Calculated properties

We ran r2SCAN on a Zn atom (neighbours O at 1.89, 1.93 and 1.97 Å; nearest metal Ga at 2.77 Å; 3.61 Å from the defect) at an O vacancy holding one H (charge 0; as H on metal; the missing O was bonded to 1 Ga and 3 Zn; nearest metals Zn at 2.0 Å, Zn at 2.0 Å, Ga at 2.0 Å, Zn at 2.1 Å and Zn at 3.6 Å) in amorphous Ga-Zn oxide (Ga:Zn = 1:1) (remark: a learned potential made the glass; this form is never the stable one in HSE06) and found that its net s spin on the atom (in its PAW sphere) is 0.035 electrons, its net p spin on the atom (in its PAW sphere) is 0.047 electrons and its net d spin on the atom (in its PAW sphere) is 0.016 electrons. When the Cl-loss channel forming CuBr⁻ in DEA to gaseous CuClBr is calculated with CCSD(T)//ωB97X-D3(BJ) (remark: not checked against measurements), the thermochemical threshold energy at 0 K is 1.09 eV. When cyclo[CH(SiI3)CHCHCHCH]* -> (Cp)* + SiI3* on Si-terminated NiSi2(111) is calculated with harmonic transition-state theory on r2SCAN+rVV10//rev-vdW-DF2 (remark: the same calculation in rev-vdW-DF2 missed its lab check on barriers; a lower path, on which other bonds change too, may exist), the log10 of the forward rate constant in s⁻¹ (200 °C) is -3.8, the log10 of the forward rate constant in s⁻¹ (300 °C) is -0.5, the log10 of the forward rate constant in s⁻¹ (400 °C) is 1.8, the log10 of the backward rate constant in s⁻¹ (300 °C, per site at unit coverages) is -5.1 and the log10 of the reaction probability per collision from the gas (300 °C) is -4.8. We ran RPBE on substitutional vanadium in α-tantalum (remark: the same calculation in PBEsol missed its lab check) and found that its relaxation volume is -4.3 Å³, its slope of the formation energy with tensile biaxial strain in the (110) plane is 49 meV/% and its slope of the formation energy with tensile strain under uniaxial stress along [100] is 12 meV/%. We ran DD-r2SCAN on the point defect Va_In in zincblende indium phosphide [F-43m] (total magnetization (μB): 1 for q = 0, 2 for q = -1, metastable minimum for q = 0) (remark: the same atoms are lower as another defect; may be a broken-symmetry spin state; the spin is unsure; other motions may carry the capture; from an extrapolated curve; such barriers missed their lab check, and real ones can be far lower) and found that its Marcus capture barrier (electron capture at charge 0) is 0.43 eV. When the reaction [C5H9O2]* + Hf(NMe2)4 → NMe2* + [C5H9O2]Hf(NMe2)3* (Hf(NMe2)4 = tetrakis(dimethylamido)hafnium) at a full inhibitor layer of pivalic acid (bound by tBuCOOH → C5H9O2* + ½ H2; 3.8 per nm²), less one molecule per cell, on bare ruthenium(0001) (cell footprint 1.57 nm², gas pressure set to 10 Pa) is calculated with transition-state theory on rev-vdW-DF2//r2SCAN+rVV10 (remark: not checked against measurements; with estimated vibrations), the log10 of the rate constant of the reaction from the adsorbed state in s⁻¹ (250 °C) is -10.7. We ran HSE06 on the point defect Na_Nb in trigonal lithium niobate (remark: this charge state isn't settled) and found that its distance from the Na atom to its nearest neighbour, O (charge 0) is 2.09 Å, its displacement of the Na atom from the lattice site (charge 0) is 0.49 Å, its distance from the Na atom to its nearest neighbour, O (charge -4) is 2.18 Å and its displacement of the Na atom from the lattice site (charge -4) is 0.04 Å. When the reaction WCl5 → WCl4* + Cl* on bare copper(111) (cell footprint 0.88 nm², gas pressure set to 10 Pa) is calculated with transition-state theory on rev-vdW-DF2//r2SCAN+rVV10 (remark: this method missed its lab check on sticking probabilities), the Arrhenius activation energy of the reaction from the adsorbed state (250 °C) is 0.24 eV, the log10 of the rate constant of the reaction from the adsorbed state in s⁻¹ (250 °C) is 10.3, the log10 of the reverse rate constant in s⁻¹ (250 °C) is 7.9 and the log10 of the forward rate per site in s⁻¹, ignoring the reverse reaction (250 °C) is 4.1. When the reaction C6H6 → C6H5* + H* (by C-H scission) on bare tungsten(110) (in-plane cell area 1.13 nm²) is calculated with rev-vdW-DF2//r2SCAN+rVV10 (remark: not checked against measurements), the reaction energy (from the separated reactants to the adsorbed products) is -2.61 eV. We ran HSE06 ΔSCF on r2SCAN+rVV10 geometries on a Hf atom (in C9H24HfN3; bonded to 3 N, and to Si of the surface) of the adsorbed product of the step Si-H* + Hf(NEtMe)4 → Si-Hf(NEtMe)3* + HNEtMe on H–Si(111) (one Si–H bond per top-layer atom) (θ = 0.87 nm⁻²) (remark: not checked against measurements; the product may have lower forms; less sure for a transition metal in a compound) and found that its core-level Hf 4f7/2 binding-energy shift (relative to Hf bonded to 4 N in gaseous Hf(NEtMe)4) is 0.11 eV. We ran a collision-limit estimate on r2SCAN-D4//PBE0-D3(BJ) on the gas-phase reaction Cr(CO)5(N2) → Cr(CO)5 + N2 (remark: not checked against measurements) and found that its log10 of an upper bound on the high-pressure rate constant in s⁻¹ (200 °C) is 6.7, its log10 of an upper bound on the high-pressure rate constant in s⁻¹ (300 °C) is 8.6 and its log10 of an upper bound on the high-pressure rate constant in s⁻¹ (400 °C) is 9.9. When layered hexagonal (held flat) GaN with Mg on 8.33% of the cation sites and O on 8.33% of the anion sites (stress-free, one quasi-random Ga44Mg4N44O4 cell) is calculated with r2SCAN+rVV10, the mean Bader charge of Ga is 1.71 e, the mean Bader charge of Mg is 1.72 e, the mean Bader charge of N is -1.74 e and the mean Bader charge of O is -1.46 e. When the reaction Ti-O + H2O → Ti-OH + H-O of one molecule with one Ti-O bond in glassy SrTiO3 (one representative bond, r = 1.83 Å, attacked atom Ti (neighbors O ×5), leaving atom O (neighbors Ti ×2, Sr ×2, angles to the bond 90°/94°/129°)) is calculated with PBE0-D3(BJ) on r2SCAN+rVV10 geometries (remark: barely checked against measurements; a learned potential made the glass; other bonds change too; probably about 0.2 eV too low, to judge by coupled cluster on molecules; the search is unsure in glasses with a metal; includes the molecule's move from another atom, where it may react more easily; the attacked bond doesn't fully break), the activation barrier (from the molecule's lowest state beside the bond) is 1.06 eV. When the point defect Se_O in corundum (alumina) (M_tot = 0 μ_B at q = +2, M_tot = 1 μ_B at q = +1) is calculated with DD-r2SCAN (remark: one charge is never the lowest (negative U); a lower electronic state was found; one vibration describes it poorly; such barriers missed their lab check, and real ones can be far lower), the Marcus capture barrier (electron capture at charge +2) is 1.56 eV. When the gas-phase dissociative electron attachment e⁻ + SeHMe → SeH⁻ + CH3 is calculated with CCSD(T)//ωB97X-D3(BJ) (remark: not checked against measurements), the thermochemical threshold energy at 0 K is 0.50 eV. We ran LDA on ZrO2 (polar orthorhombic, Pca2_1) co-doped with Al on 3.12% and Gd on 3.12% of cation sites, with charge-compensating vacancies on 1.56% of the O sublattice (0 GPa, Zr30AlGdO63 quasirandom supercell, single configuration, single domain, 1-axis on the long axis, 3-axis on the polarization vector as defined from cubic fluorite) (remark: not checked against measurements) and found that its piezoelectric constant d33 is -3.7 pm/V, its piezoelectric constant d31 is -0.8 pm/V, its piezoelectric constant d32 is -2.8 pm/V, its piezoelectric constant d15 is -1.2 pm/V, its piezoelectric constant d24 is 11.8 pm/V and its piezoelectric constant d33,f of a clamped film (along c) is -4.97 pm/V. We ran rev-vdW-DF2 on Mo(CH3C(CH2)(CH3)N) adsorbed on Si-terminated tetragonal MoSi2(112) and found that its net Bader charge on the adsorbate is -0.38 e, its work function change on adsorption (one adsorbate per 1.24 nm²) is -0.24 eV and its highest harmonic wavenumber of the adsorbate is 3022 cm-1. We ran B3LYP-D4/C-PCM on Si-N bond breaking by OH⁻ (aqueous, SiO_xN_y cluster model Si(OSiH3)2(OH)-NHSiH3) (3 additional explicit water molecules, 1 M etchant, associative mechanism) (remark: this method missed its lab check; ωB97M-V's Si-N barriers are far below those from measured etch rates) and found that its Gibbs energy rise at 25 °C (between the two points that set ωB97M-V's barrier) is 68.1 kJ/mol. We ran PBEsol on anatase TiO2 ((112) film at +2% biaxial strain, space group C2/c, the ideal anatase cell's axes a ≤ b, single domain at 0 K and fixed strain) (remark: the same calculation in r2SCAN+rVV10 missed its lab check) and found that its lowest principal static permittivity is 30.5, its middle principal static permittivity is 67.4 and its highest principal static permittivity is 75.9. We ran PBEsol on Mg-doped wurtzite GaN with 6.25% cation substitution and compensating N vacancies on 2.08% of N sites (0 GPa, Ga45Mg3N47 quasirandom supercell, single configuration, one polar domain) (remark: the same calculation in r2SCAN+rVV10 missed its lab check) and found that its piezoelectric constant d33 is 3.3 pm/V, its piezoelectric constant d31 is -1.8 pm/V, its piezoelectric constant d15 is -3.8 pm/V and its piezoelectric constant d33,f of a clamped film (along c) is 2.38 pm/V. When Mo(HI)(NH)* → Mo(NH)* + HI* on the Mo/N-terminated β-Mo2N(001) surface is calculated with rev-vdW-DF2 (remark: this method puts whole depositions too far uphill; the program warned about an electronic state), the reaction energy (each species adsorbed separately) is 0.16 eV. When the reaction Al(CH3CH(CH2)CH3)2(N(CH3)2)* → Al(CH3CH(CH2)CH3)(N(CH3)2)* + CH3CH(CH2)CH3* on Al-terminated Al3Ta(110) is calculated with harmonic transition-state theory on r2SCAN+rVV10//rev-vdW-DF2 (remark: the same calculation in rev-vdW-DF2 missed its lab check on barriers; the saddle is mainly another motion than the bond's breaking), the log10 of the forward rate constant in s⁻¹ (200 °C) is 10.9, the log10 of the forward rate constant in s⁻¹ (300 °C) is 11.2, the log10 of the forward rate constant in s⁻¹ (400 °C) is 11.4, the log10 of the backward rate constant in s⁻¹ (300 °C, per site at unit coverages) is 10.0 and the log10 of the reaction probability per collision from the gas (300 °C) is 0.0. We ran PBEsol on rescaled r2SCAN geometries on an unsupported (100) film with a thickness of 0.42 nm, made of titanium nitride (TiN) [Fm-3m] (2-monolayer film, J ∥ [011], 300 K) (remark: not checked against measurements) and found that its ballistic conductance per width (Fermi level shifted by -0.2 eV) is 6.92 G₀/nm, its ballistic conductance per width (Fermi level shifted by -0.1 eV) is 6.58 G₀/nm, its ballistic conductance per width (Fermi level shifted by +0.1 eV) is 8.92 G₀/nm and its ballistic conductance per width (Fermi level shifted by +0.2 eV) is 9.82 G₀/nm. We ran ωB97X-D3(BJ) on gaseous NbMe3 (name: trimethylniobium) and found that its Hirshfeld charge on the Nb atom is 0.65 e, its least positive Hirshfeld charge on one methyl ligand is -0.24 e, its most positive Hirshfeld charge on one methyl ligand is -0.20 e, its Hirshfeld spin population on the Nb atom is 1.85, its lowest Hirshfeld spin population on one methyl ligand is 0.03 and its highest Hirshfeld spin population on one methyl ligand is 0.07.